DFT results

Crystal & Symmetry & Case & Theory & Remark & out-of-plane strain normal to (0001) [%] \\
\hline
intermetallic LuPdIn & P$\bar{6}$2m, no. 189 & +1% equibiaxial strain in (0001) & DFT (r2SCAN) & - & -1.149 \\
Li$_2$Sn$_2$C$_3$ (lithium tin carbide) & R3m, no. 160 & -0.8% equibiaxial strain in (0001) & DFT (PBEsol) & - & 0.409 \\
In$_3$GaSe$_2$S$_2$ & P3m1, no. 156 & -1.5% equibiaxial strain in (0001) & PBE+D3(BJ) & - & 0.916 \\
ReMo3S6Se2 & P3m1, No. 156 & biaxial ε∥ = +3%, (0001) plane & PBE+D3(BJ) & - & -1.650 \\
Mo2CrVN4 & P-3m1, No. 164 & biaxial ε∥ = -1.2%, (0001) plane & DFT (PBE) & doubtful & 0.613 \\
MoWS4 & P-6m2 & -0.8% biaxial strain in the (0001) plane & rev-vdW-DF2 & - & 0.332 \\
OsAgS$_3$ (osmium silver sulfide) & R3c, no. 161 & -1% equibiaxial strain in (0001) & DFT (PBE) & - & 1.722 \\
SbFeNi$_2$O$_6$ & R3, no. 146 & -1% equibiaxial strain in (0001) & DFT (PBE) & - & 1.055 \\
alpha-Si$_3$N$_4$ & P31c, no. 159 & +1% equibiaxial strain in (0001) & DFT (PBE) & - & -0.525 \\
Ta2NbMoCo8 & P3m1 & +1.6% biaxial strain in the (0001) plane & DFT (PBE) & - & -1.190 \\
ordered Ga$_{1.5}$Al$_{0.5}$O$_3$ & R3, no. 146 & -1.5% equibiaxial strain in (0001) & DFT (PBE) & - & 0.993 \\
ScLuO$_3$ (scandium lutetium oxide) & P3m1, no. 156 & +1.6% equibiaxial strain in (0001) & DFT (PBEsol) & - & -1.834 \\